Calculated properties

Within LAK with a full core hole on r²SCAN geometries, an O atom (neighbours Ga at 1.86 Å (which has 4 O), Zn at 1.88 Å (4 O), Zn at 1.98 Å (4 O)) in amorphous InGaZnO4 of low density (5.53 g/cm³) (defect-free, quenched sample 5, 1 eV broadening, energy scale calibrated to ZnO's measured peak) (remark: such values missed their lab check; a learned potential made the glass) is found to have an O K-edge absorption onset at a cross section of 0.25 Mb of 532.00 eV, a spectral centroid E$_{c}$ of the oxygen K-edge absorption in the range 528 to 548 eV of 538.64 eV, an O K-edge NEXAFS peak position (1st of 4) of 534.0 eV, a hν at the 2nd of 4 O K-edge absorption maxima of 536.0 eV, an O K-edge XANES peak position (peak 3 of 4) of 539.3 eV and a 4th peak energy in O K-XANES (of 4 peaks) of 544.5 eV.

Within r²SCAN with a full core hole, an O atom (neighbours Ga at 1.80 Å (which has 4 O), Ga at 1.81 Å (4 O), Ga at 2.03 Å (6 O)) in amorphous In-Ga-Zn-O (In:Ga:Zn = 1:4:1) (melt-quench model no. 6, without defects, 1 eV smearing, energy calibration from the experimental ZnO peak position) (remark: such values missed their lab check; a learned potential made the glass) is found to have an O K-edge absorption onset at a cross section of 0.25 Mb of 532.60 eV, a spectral centroid E$_{c}$ of the oxygen K-edge absorption in the range 528 to 548 eV of 538.87 eV, an O K-edge NEXAFS peak position (1st of 2) of 535.3 eV and a hν at the 2nd of 2 O K-edge absorption maxima of 539.7 eV.

An O atom (neighbours Ga at 1.79 Å (which has 4 O), Zn at 1.92 Å (3 O), Zn at 1.93 Å (4 O); 2.71 Å from the defect) at an O vacancy (charge 0; the missing O was bonded to 1 Ga and 2 Zn; nearest metals Ga at 1.6 Å, Zn at 1.6 Å, Zn at 1.7 Å, Zn at 3.2 Å and Ga at 3.3 Å) in amorphous Ga-Zn oxide (Ga:Zn = 1:5) (1 eV broadening, energy scale calibrated to ZnO's measured peak) was studied in LAK with a full core hole on r²SCAN geometries (remark: such values missed their lab check; a learned potential made the glass), where its O K-edge absorption onset at a cross section of 0.25 Mb equals 531.89 eV, its spectral centroid E$_{c}$ of the oxygen K-edge absorption in the range 528 to 548 eV equals 538.56 eV and its oxygen K-shell absorption peak energy E$_{p}$ (only peak) equals 536.4 eV.

An O atom (neighbours Ga at 1.85 Å (which has 4 O), Ga at 1.91 Å (5 O), Ga at 1.95 Å (5 O)) in amorphous Ga-Zn oxide (Ga:Zn = 5:1) (defect-free, quenched sample 5, 1 eV broadening, energy scale calibrated to ZnO's measured peak) was studied in r²SCAN with a full core hole (remark: such values missed their lab check; a learned potential made the glass), where its O K-edge absorption onset at a cross section of 0.25 Mb equals 532.90 eV, its spectral centroid E$_{c}$ of the oxygen K-edge absorption in the range 528 to 548 eV equals 539.05 eV, its O K-edge NEXAFS peak position (1st of 3) equals 534.9 eV, its hν at the 2nd of 3 O K-edge absorption maxima equals 542.6 eV and its O K-edge XANES peak position (peak 3 of 3) equals 544.6 eV.

An O atom (neighbours Zn at 1.89 Å (which has 4 O), Zn at 1.91 Å (4 O), In at 2.03 Å (6 O)) in amorphous In-Ga-Zn-O (In:Ga:Zn = 1:1:2) (melt-quench model no. 5, without defects, 1 eV smearing, energy calibration from the experimental ZnO peak position) was studied in LAK with a full core hole on r²SCAN geometries (remark: such values missed their lab check; a learned potential made the glass), where its O K-edge absorption onset at a cross section of 0.25 Mb equals 531.60 eV, its spectral centroid E$_{c}$ of the oxygen K-edge absorption in the range 528 to 548 eV equals 538.57 eV, its O K-edge NEXAFS peak position (1st of 4) equals 533.6 eV, its hν at the 2nd of 4 O K-edge absorption maxima equals 538.3 eV, its O K-edge XANES peak position (peak 3 of 4) equals 540.5 eV and its 4th peak energy in O K-XANES (of 4 peaks) equals 543.3 eV.

An O atom (neighbours Ga at 1.88 Å (which has 4 O), Ga at 2.01 Å (5 O), In at 2.16 Å (5 O), In at 2.45 Å (5 O); 1.63 Å from the defect) at an O vacancy (charge +2; the missing O was bonded to 2 In and 1 Ga; nearest metals In at 2.1 Å, Ga at 2.2 Å, In at 2.5 Å, In at 2.9 Å and In at 3.1 Å) in a-In-Ga-O (cation ratio In:Ga = 1:2) (1 eV smearing, energy calibration from the experimental ZnO peak position) was studied in r²SCAN with a full core hole (remark: such values missed their lab check; a learned potential made the glass; includes a lasting rearrangement of the glass), where its O K-edge absorption onset at a cross section of 0.25 Mb equals 532.49 eV, its spectral centroid E$_{c}$ of the oxygen K-edge absorption in the range 528 to 548 eV equals 538.28 eV and its oxygen K-shell absorption peak energy E$_{p}$ (only peak) equals 535.4 eV.

An O atom (neighbours Ga at 1.81 Å (which has 4 O), Ga at 1.96 Å (5 O), In at 2.08 Å (6 O)) in a-In-Ga-O (cation ratio In:Ga = 2:1) (melt-quench model no. 1, without defects, 1 eV smearing, energy calibration from the experimental ZnO peak position) was studied in r²SCAN with a full core hole (remark: such values missed their lab check; a learned potential made the glass), where its O K-edge absorption onset at a cross section of 0.25 Mb equals 532.02 eV, its spectral centroid E$_{c}$ of the oxygen K-edge absorption in the range 528 to 548 eV equals 538.73 eV, its O K-edge NEXAFS peak position (1st of 2) equals 533.8 eV and its hν at the 2nd of 2 O K-edge absorption maxima equals 540.0 eV.

An O atom (neighbours Ga at 1.83 Å (which has 4 O), Zn at 2.00 Å (5 O), In at 2.38 Å (6 O), In at 2.38 Å (5 O); 2.33 Å from the defect) at an O vacancy (charge +2; the missing O was bonded to 1 In, 1 Ga and 2 Zn; nearest metals Ga at 2.3 Å, Zn at 2.3 Å, Zn at 2.5 Å, In at 2.6 Å and Zn at 3.1 Å) in amorphous In-Ga-Zn-O (In:Ga:Zn = 3:2:1) (1 eV smearing, energy calibration from the experimental ZnO peak position) was studied in r²SCAN with a full core hole (remark: such values missed their lab check; a learned potential made the glass), where its O K-edge absorption onset at a cross section of 0.25 Mb equals 532.11 eV, its spectral centroid E$_{c}$ of the oxygen K-edge absorption in the range 528 to 548 eV equals 538.21 eV, its O K-edge NEXAFS peak position (1st of 2) equals 533.9 eV and its hν at the 2nd of 2 O K-edge absorption maxima equals 543.1 eV.

Within r²SCAN with half a core hole, an O atom (of a hydroxyl; neighbours In at 2.11 Å (which has 5 O), In at 2.28 Å (6 O); H at 0.994 Å; 0.99 Å from the defect) at interstitial H (charge +1; as a hydroxyl; nearest metals Zn at 2.5 Å, In at 2.6 Å, In at 2.6 Å, Zn at 2.7 Å and In at 2.8 Å) in amorphous In-Zn oxide (In:Zn = 2:1) (1 eV broadening, energy scale calibrated to ZnO's measured peak) (remark: such values missed their lab check; a learned potential made the glass) is found to have an O K-edge absorption onset at a cross section of 0.25 Mb of 532.52 eV, a spectral centroid E$_{c}$ of the oxygen K-edge absorption in the range 528 to 548 eV of 539.73 eV, an O K-edge NEXAFS peak position (1st of 2) of 534.4 eV and a hν at the 2nd of 2 O K-edge absorption maxima of 539.9 eV.

Within LAK with a full core hole on r²SCAN geometries, an O atom (neighbours Zn at 1.95 Å (which has 5 O), Zn at 2.04 Å (5 O), In at 2.18 Å (5 O), In at 2.24 Å (6 O)) in a-In-Zn-O (cation ratio In:Zn = 5:1) (defect-free cell from quench 5, reconstructed into a lower-energy geometry, 1 eV spectral smearing, energy scale anchored to the experimental peak of ZnO) (remark: such values missed their lab check; a learned potential made the glass) is found to have an O K-edge absorption onset at a cross section of 0.25 Mb of 532.06 eV, a spectral centroid E$_{c}$ of the oxygen K-edge absorption in the range 528 to 548 eV of 538.19 eV, an O K-edge NEXAFS peak position (1st of 3) of 534.7 eV, a hν at the 2nd of 3 O K-edge absorption maxima of 537.3 eV and an O K-edge XANES peak position (peak 3 of 3) of 546.3 eV.

Within r²SCAN with half a core hole, an O atom (of a hydroxyl; neighbours Zn at 1.90 Å (which has 4 O), Zn at 2.03 Å (4 O), In at 2.35 Å (5 O); H at 1.002 Å; 1.0 Å from the defect) at interstitial H (charge +1; as a hydroxyl; nearest metals Zn at 2.5 Å, Zn at 2.5 Å, In at 2.7 Å, In at 3.0 Å and In at 3.0 Å) in amorphous In-Zn oxide (In:Zn = 1:1) (1 eV broadening, energy scale calibrated to ZnO's measured peak) (remark: such values missed their lab check; a learned potential made the glass) is found to have an O K-edge absorption onset at a cross section of 0.25 Mb of 533.66 eV, a spectral centroid E$_{c}$ of the oxygen K-edge absorption in the range 528 to 548 eV of 540.20 eV, an O K-edge NEXAFS peak position (1st of 3) of 535.7 eV, a hν at the 2nd of 3 O K-edge absorption maxima of 539.0 eV and an O K-edge XANES peak position (peak 3 of 3) of 540.7 eV.

An O atom (neighbours Zn at 1.90 Å (which has 3 O), Zn at 1.95 Å (4 O), Zn at 1.98 Å (4 O), Zn at 2.09 Å (4 O); 2.61 Å from the defect) at an O vacancy (charge +2; the missing O was bonded to 2 In and 2 Zn; nearest metals Zn at 2.1 Å, In at 2.2 Å, In at 2.6 Å, Zn at 2.8 Å and Zn at 3.1 Å) in amorphous In-Ga-Zn-O (In:Ga:Zn = 5:1:6) (1 eV smearing, energy calibration from the experimental ZnO peak position) was studied in LAK with a full core hole on r²SCAN geometries (remark: such values missed their lab check; a learned potential made the glass), where its O K-edge absorption onset at a cross section of 0.25 Mb equals 532.05 eV, its spectral centroid E$_{c}$ of the oxygen K-edge absorption in the range 528 to 548 eV equals 538.36 eV, its O K-edge NEXAFS peak position (1st of 3) equals 534.9 eV, its hν at the 2nd of 3 O K-edge absorption maxima equals 538.9 eV and its O K-edge XANES peak position (peak 3 of 3) equals 546.6 eV.

An O atom (neighbours In at 2.12 Å (which has 6 O), In at 2.13 Å (6 O), In at 2.21 Å (6 O), In at 2.26 Å (6 O)) in amorphous In-Ga-Zn oxide (In:Ga:Zn = 2:1:3) (defect-free, quenched sample 7, 1 eV broadening, energy scale calibrated to ZnO's measured peak) was studied in r²SCAN with half a core hole (remark: such values missed their lab check; a learned potential made the glass), where its O K-edge absorption onset at a cross section of 0.25 Mb equals 531.63 eV, its spectral centroid E$_{c}$ of the oxygen K-edge absorption in the range 528 to 548 eV equals 538.25 eV, its O K-edge NEXAFS peak position (1st of 3) equals 533.7 eV, its hν at the 2nd of 3 O K-edge absorption maxima equals 537.8 eV and its O K-edge XANES peak position (peak 3 of 3) equals 540.2 eV.

An O atom (neighbours Zn at 1.97 Å (which has 4 O), In at 2.06 Å (4 O), Zn at 2.13 Å (4 O), In at 2.28 Å (6 O)) in amorphous In-Zn oxide (In:Zn = 1:2) (defect-free, quenched sample 5, 1 eV broadening, energy scale calibrated to ZnO's measured peak) was studied in r²SCAN with a full core hole (remark: such values missed their lab check; a learned potential made the glass), where its O K-edge absorption onset at a cross section of 0.25 Mb equals 531.09 eV, its spectral centroid E$_{c}$ of the oxygen K-edge absorption in the range 528 to 548 eV equals 538.09 eV, its O K-edge NEXAFS peak position (1st of 3) equals 533.7 eV, its hν at the 2nd of 3 O K-edge absorption maxima equals 536.4 eV and its O K-edge XANES peak position (peak 3 of 3) equals 540.9 eV.